Calculated properties

Compound	Functional	Remark	Formation energy (against CH4(g) and H2(g)) [eV]
cyclo[C(CHC)CHCHCHCHCH] surface species on molybdenum (111)	r²SCAN+rVV10//rev-vdW-DF2	the same calculation in rev-vdW-DF2 missed its lab check	7.22